DFT results

CuGeLi (#194)
functional: a learned potential, on a structure that the potential relaxed and DFT didn't
mean atomic volume of the structure optimised with a machine-learned potential and not with DFT: 13.86 Å^3/atom
MLIP formation energy (MLIP-relaxed structure, no DFT relaxation): -0.196 eV/atom
MLP-predicted formation energy with respect to competing phases for a structure relaxed by the MLP only, without DFT: 44 meV per atom

GeK₂Na₂PbZn₂ (#59)
functional: r2SCAN+rVV10
density: 3.86 g/cm3
energy above the convex hull of competing phases: 46 meV per atom
atomisation energy per atom: 1.99 eV/atom